Computed values

compound, symmetry, system, theory, result
ZnGeO3, Pnma, "Co substituting for Ge, 1 in 8", vdW-DF2, cell spin magnetic moment 0.997 Bohr magnetons; maximum site-projected spin moment 0.609 Bohr magnetons
In3GaSe3S, "R3m, no. 160", "neutral selenium vacancy defect (VSe) (site 3 of 3), simulation box of 32 atoms", r²SCANh, theoretical width of the largest electronic gap close to EF 1.051 eV; theoretical HOMO-LUMO energy gap ΔEHL 1.051 eV
intermetallic La5Ag4(010) surface, "C2/m, no. 12", 6.0 Å slab, r2SCAN, surface energy per unit area 0.8 J/m^2
intermetallic LaScHfPt2, "I-4m2, no. 119", -, HSE06, bulk modulus 113 GPa
aluminum telluride (Al2Te3), "I4_1md, no. 109", "neutral tellurium vacancy defect (VTe) (2-fold site), tellurium-rich, 40 atoms/cell", HSE06, E_f 2.7 eV
Cd3ZnSTe3, R3m, -, PBEsol, isotropic shear modulus μ (Hill approximation) 16.62 GPa; VRH-averaged elastic modulus E 44.54 GPa; second-order elastic constant C11 72.13 GPa; second-order elastic constant C12 33.78 GPa; second-order elastic constant C13 31.44 GPa
intermetallic La2Ru2Zn, "C2/m, no. 12", -, r2SCAN, cell parameter a 9.435 Å; lattice parameter b 5.987 Å; unit-cell parameter c 4.231 Å
magnesium mercury telluride (MgHg2Te3), "Cmc2_1, no. 36", -, MACE-MPA-0 (machine-learned potential), average volume per atom 36 Å³/atom
Ba3NF3, P21/m, "(010) surface, 4.0 Å film", HISS, IP 2.9 eV
indium zirconium bromide (In2ZrBr6), "R-3, no. 148", -, optB88-vdW, Γ-point frequency of the computational cell's topmost phonon branch 220.2 cm^-1
BaAg5Zn2, Immm, "(100) surface, 10.4 Å film", N12, electronic density of states near the Fermi level (within about 0.2 eV) 0.422 states/eV per atom
Cu2HgSiSe4, "Pmn2_1, no. 31", "tin replacing silicon (SnSi), substituted fraction x = 1/4", HSE06, theoretical width of the largest electronic gap close to EF 0.894 eV; theoretical HOMO-LUMO energy gap ΔEHL 0.894 eV